DFT results

InGa2AlO6 (R3), neutral Ga vacancy (site 2 of 2), 40-atom cell / PBE / average outward displacement of the defect's nearest neighbors: 0.243 Å / largest host-atom relaxation distance: 0.411 Å
C15 ZrMo2 (Fd-3m), neutral Mo-on-Zr antisite, 24-atom cell / r2SCAN / average outward displacement of the defect's nearest neighbors: -0.020 Å / largest host-atom relaxation distance: 0.026 Å